Computed values

Q: What does DFT (PBE) give for GeHf2O6 (C2) (remark: doubtful)?
A: The formation energy per atom is -2.7 eV atom⁻¹.

Task: estimate the rVV10+U result for ZnTlAlO$_4$ (R3m).
Answer: cell volume per atom 12 A^3/atom

Task: estimate the HSE06 hybrid DFT result for a 2D form of ZrSnS$_4$ (in the ZrSnSe$_4$ lattice).
Answer: calculated minimum vertical band gap 1.690 eV

Task: estimate the DFT (PBE) result for HfTiCN (P3m1).
Answer: formation energy per atom -1.2 eV atom⁻¹

Task: estimate the DFT (PBE) result for InAl3As4 (P-43m) (+1.5% uniaxial strain along [001]) (remark: doubtful).
Answer: average high-frequency dielectric constant 10.92 and n$_{avg}$ (long-wavelength limit, mean over directions) 3.304

Q: What does PET-OMat-S (machine-learned potential) give for TiTaO4 (P-4m2)?
A: The lowest zone-center optical phonon frequency (negative if imaginary) is -63.17 cm^-1.

Task: estimate the DFT (PBEsol) result for Pb$_4$SnS$_3$Se$_2$ (I4mm).
Answer: calculated energy gap 0.0 eV

Task: estimate the PET-OMAD-S (machine-learned potential) result for α-Li$_3$Sb.
Answer: c$_{44}$ 14.16 GPa, ν (Hill average) 0.182, longitudinal sound velocity v$_l$ (polycrystalline) 4.395 km s⁻¹, shear sound speed (polycrystalline) 2.740 km s⁻¹ and θ$_D$^el 335.5 K